| crystal | case | functional | nearest-neighbour N_ads–Ru_surf distance [Å] |
|---|---|---|---|
| atomic N on Ru(0001) pre-covered by 1,1,1,5,5,5-hexafluoropentane-2,4-dionate at 1.3 per nm² | 1.59 nm² cell, hfac: hexafluoroacetylacetonate | rev-vdW-DF2 | 1.91 |